Formula  Symmetry  Method  Remark  Formation energy [eV per atom]
hexagonal Zr2NiAsP  P63/mmc  MACE-MPA-0 (machine-learned potential)  -  -1.2
K2Au  P6/mmm  RPA@r2SCAN  -  0.0
orthorhombic Sr2RuPdZn  Imm2  SOGGA11  -  -0.1
orthorhombic TiW2TaSi4  Pmm2  HSE  doubtful: it includes the strain energy of another functional's geometry  -0.2
trigonal TiNb3SSe7  P3m1  HSE06+D3(BJ)  doubtful: it includes the strain energy of another functional's geometry  -1.0
tetragonal Nb4MoGe3  I4/mcm  GGA-PBEsol  -  -0.5
rhombohedral RhCu5  R32  RPA@r2SCAN  -  0.0
tetragonal ScRh5Sb  P4/mmm  r²SCAN  -  -0.4
trigonal V2W7  P-3m1  RPA@r2SCAN  -  -0.1
tetragonal InGa2Se4  P-42m  MS2  doubtful: it includes the strain energy of another functional's geometry  -0.5
monoclinic Ta2CoAl4  Cm  HSE  -  -0.3
BaPtPb3  I4mm  r²SCAN  -  -0.6
orthorhombic InB2Sb3  Imm2  GGA-PBEsol  -  0.4
tetragonal VAg6In  P4/mmm  optB88-vdW  not the ground state; doubtful: it includes the strain energy of another functional's geometry  0.2
monoclinic Co3PtAl2  Cm  GGA-PBEsol  -  -0.3
hexagonal LaCu  P63/mmc  WC  -  -0.1
trigonal Fe6PtNi2  P-3m1  HSE  -  -0.1
hexagonal LaCu3Al2  P6/mmm  PET-MAD-S 1.6 (machine-learned potential)  -  -0.3
cubic Co3Ge  Fm-3m  DFT-LDA  -  -0.1
trigonal CoNiIr  P3m1  r2SCAN-L  doubtful: it includes the strain energy of another functional's geometry  0.1
monoclinic WNb3S7Te  Pm  HSE  doubtful: it includes the strain energy of another functional's geometry  -1.0
tetragonal MgPd2Ag  P4/mmm  AM05  -  -0.4
tetragonal KCaBi  P4/nmm  PET-OMAD-S+D3(BJ) (machine-learned potential)  -  -0.7
SrBi3Fe3TiO12  R3  r²SCAN  -  -1.9
tetragonal YAu4Li2  I4/mmm  PET-OMAD-S (machine-learned potential)  -  -0.7
trigonal ordered ZrSnS3.5Se0.5  P3m1  DFT-LDA  doubtful: it includes the strain energy of another functional's geometry  -1.1
rhombohedral W2CoIrSi2  R-3m  RPA@r2SCAN  -  0.3
tetragonal Ca2CoNi3P4  P-4m2  HSE  doubtful  -0.8
monoclinic HfTaSnS6  Cm  HSE  doubtful: it includes the strain energy of another functional's geometry  -1.1
orthorhombic ordered Ti0.75Zr0.25C  Cmmm  HSE  doubtful: it includes the strain energy of another functional's geometry  -1.0
cubic In2CaGe  Fm-3m  vdW-DF-C09  -  -0.2
Ti3Co3Si2Ge  P-6  MACE-MPA-0 (machine-learned potential)  -  -0.7